Computed values

According to PBEsol, Ag1 Au8 Cu6 (R$\bar{3}$) has a formation energy of 0.07 eV per atom.